{"compound": "MnFe2Ni3", "space_group": "P4/mmm", "method": "PBEsol", "atomic volume [Å³ per atom]": 11.3}
{"compound": "AuPS2", "space_group": "Cm", "method": "r²SCAN+D3(BJ)", "calculated VBM–CBM gap [eV]": 0.65}
{"compound": "HfZrCSe", "space_group": "R3m", "method": "SevenNet-0 (machine-learned potential)", "min. optical phonon freq. at Γ (imag. as negative) [cm-1]": 101.8}
{"compound": "CdZn2S3", "space_group": "I-4m2", "system": "(001)-plane biaxial strain: +2.25%", "method": "r2SCAN", "hole effective mass (harmonic mean over directions) [mₑ]": 0.404, "ΔE vs. the undeformed cell [meV per atom]": 4.651, "⟨σ∥⟩ (tension positive) [GPa]": 1.575}
{"compound": "BaFe2PAs", "space_group": "I4mm", "method": "HSE06", "atomic volume [Å³ per atom]": 18.2}
{"compound": "WNi2", "space_group": "Immm", "system": "(001)-plane biaxial strain: -2%", "method": "HSE06", "DOS within ~0.2 eV of EF [states/eV per atom]": 0.376, "Fermi-surface average of vF [10⁵ m/s]": 6.378, "ΔE vs. the undeformed cell [meV per atom]": 16.48, "⟨σ∥⟩ (tension positive) [GPa]": -11.14}
{"compound": "Rb4I3BrF4", "space_group": "Amm2", "system": "+1.5% [001] uniaxial strain, lateral dimensions fixed", "method": "PBEsol", "ΔE vs. the undeformed cell [meV per atom]": 1.112, "σ (uniaxial, tension positive) [GPa]": 0.789}
{"compound": "ordered Si0.5Ge0.125Sn0.375", "space_group": "Cm", "system": "-3% uniaxial deformation along [100]", "method": "r2SCAN", "a-axis lattice constant [Å]": 8.093, "unit-cell edge length b [Å]": 8.295, "lattice constant c [Å]": 5.987, "ρ_calc [g/cm3]": 4.471, "mean nearest-neighbour (NN) spacing [Å]": 2.468, "min. Sn–1NN distance [Å]": 2.552}